Simulation summary

Crystal; Symmetry; Method; Result
inverse perovskite Sr3GeO; Pnma, orthorhombic; r2SCAN+rVV10; "Sr-projected ⟨ωph⟩ 116 1/cm; Ge-projected ⟨ωph⟩ 112 1/cm; O-projected ⟨ωph⟩ 306 1/cm"
MoTe2; P-6m2; r2SCAN+rVV10; "Mo-projected ⟨ωph⟩ 205 1/cm; Te-projected ⟨ωph⟩ 135 1/cm"
BaMo2O2(P2O7)2; P21/c; r2SCAN+U; "Ba-projected ⟨ωph⟩ 80 1/cm; Mo-projected ⟨ωph⟩ 261 1/cm; P-projected ⟨ωph⟩ 643 1/cm; O-projected ⟨ωph⟩ 510 1/cm"
phenakite (Be2SiO4); -; r²SCAN; "Be-projected ⟨ωph⟩ 667 1/cm; Si-projected ⟨ωph⟩ 600 1/cm; O-projected ⟨ωph⟩ 564 1/cm"